Within rev-vdW-DF2, RuH2 on Ru(0001) is found to have a shortest Ru(adsorbate)–Ru(surface) bond length of 2.33 Å, a d_min(H–Ru), adsorbate H to surface Ru of 1.83 Å and a longest intra-adsorbate Ru-H bond length of 1.88 Å.